| Formula | Space group | Case | Functional | Remark | ΔE_sub [eV] |
|---|---|---|---|---|---|
| Ba2Mg3In4Al intermetallic | No. 21 | Zn substitutional on Mg (ZnMg) (4-fold site), on 1 of 9 sublattice sites | r2SCAN+rVV10 | - | 0.2 |
| NaZnSO4F | No. 15 | Se substitutional on O (SeO) (site 2 of 2), on 1 of 16 sublattice sites | HSE | - | 3.4 |
| InAl5N3As3 | No. 8 | Ge substitutional on As (GeAs) (site 2 of 3), on 1 of 9 sublattice sites | r2SCAN+D3(BJ)-ATM+SOC | doubtful: it includes the strain energy of another functional's geometry | 1.9 |
| GeSiC | No. 1 | Pb substitutional on Ge (PbGe) (site 3 of 4), on 1 of 8 sublattice sites | PET-OMat-S (machine-learned potential) | - | 1.4 |
| MoRh3Al2 intermetallic | No. 123 | Cu substitutional on Rh (CuRh) (13-fold site), on 1 of 12 sublattice sites | PET-OMat-S (machine-learned potential) | - | 1.3 |
| W2Ti3V3Si8 | Pmm2 | Zr substituting for W (next to 6 Si, 2 Ti and 4 W), 1 in 4 | PET-OMat-S (machine-learned potential) | - | -0.4 |
| GaAl7P7As | Cm | Sn substituting for Al (site 1 of 7), 1 in 14 | AM05 | doubtful: it includes the strain energy of another functional's geometry | 1.8 |
| titanium copper gallium nitride (Ti4CuGaN2) | No. 187 | Au substitutional on Cu (AuCu), on 1 of 4 sublattice sites | optB86b-vdW | doubtful: it includes the strain energy of another functional's geometry | -1.1 |